Calculated properties

1. an extra Ti atom in amorphous Si2N2O, charge +3, mean over cells' lowest sites: DFT (r2SCAN) (remark: this method missed its lab check; a learned potential made the glass; the guest binds to a flaw of the glass in some cells) NN distance around Ti 1.86 Å
2. the reaction SiH3CH3* → CH3* + SiH3* on Si-terminated tetragonal WSi2(112) precovered with 6.4 Br per nm², 1.24 nm² cell: rev-vdW-DF2 (remark: this method missed its lab check on clean surfaces' barriers; the layer has a lower arrangement that the search missed; the surface itself rearranges; the layer rearranges into a higher form than its reference, and a lower one may exist; only an estimate, as no saddle converged) saddle-point energy with respect to the gaseous reactant 2.15 eV, coverage-induced shift of the transition-state energy from its clean-surface value, both relative to the gas phase 1.25 eV
3. reaction [Fe(CN)₂(H₂O)₄]⁺ + CN⁻ ⇌ [Fe(CN)₃(H₂O)₃] + H₂O in water, ligand, in any protonation state: cyanide: ωB97M-V/SMD//B3LYP-D4 with no outer waters (remark: this method missed its lab check; the method's mean absolute error on like measurements is 9.3 log units) decadic logarithm of the complexation constant at 25 °C 17.6
4. Hf(cyclo[CCHCHCHCH])Cp adsorbed on Si-terminated HfSi(210) (axes b < c < a): r2SCAN+rVV10//rev-vdW-DF2 (remark: the same calculation in rev-vdW-DF2 missed its lab check) ΔEf (vs. Hf(s), CH₄(g), H₂(g)) 9.98 eV
5. a-In-Ga-Zn-O (In:Ga:Zn = 2:1:2) containing an O_i defect, mean over sites: DFT (r2SCAN) (remark: a learned potential made the glass; not checked against measurements; it may sooner change its charge at some sites; a lower hop is often missed) lowest single-hop barrier (charge -2, the spare oxide ion moves on) 0.60 eV
6. Mo_Al defect near the amorphous Al₂O₃/1L MoS₂ interface, 2.3 Å into the amorphous Al2O3 from interface 1, at a site bonded to 4 O, Fermi level at the VBM of monolayer MoS2, against bcc Mo and fcc Al: HSE06+D3(BJ) (remark: one site in one model; a hybrid's energy for a metal is a doubtful reference; not checked against measurements) formation energy of the defect with charge q = +1 3.20 eV, formation energy of the defect with charge q = 0 5.70 eV
7. bare Si(100), with buckled dimers (p(2×2)), C atom (bonded to H and 2 C, and to Si of the surface; one of 2 alike) of intact adsorbed benzotriazole, coverage 0.85 per nm²: r2SCAN ΔSCF on r2SCAN+rVV10 geometries (remark: not checked against measurements) core-level C 1s binding-energy shift (relative to C bonded to H and 2 C in gaseous benzotriazole, a mean over 2 such atoms) -0.63 eV, initial-state part of the C 1s shift (relative to C bonded to H and 2 C in gaseous benzotriazole, a mean over 2 such atoms) 1.46 eV, final-state (screening) part of the C 1s shift (relative to C bonded to H and 2 C in gaseous benzotriazole, a mean over 2 such atoms) -2.09 eV
8. amorphous mixed oxide of indium, gallium and zinc in the atomic proportions 5:1:6, In atom (with a share of the trapped electrons; neighbours O at 2.20, 2.20, 2.21 and 2.60 Å; nearest metal In at 3.06 Å; 1.67 Å from the defect) at an O vacancy (charge 0; the missing O was bonded to 2 In and 2 Zn; nearest metals In at 1.7 Å, Zn at 1.7 Å, In at 2.4 Å, Zn at 2.7 Å and Zn at 3.1 Å): r2SCAN ΔSCF (remark: not checked against measurements; a learned potential made the glass) In 3d core-level shift (CLS) from the mean In binding energy in the pristine film -0.39 eV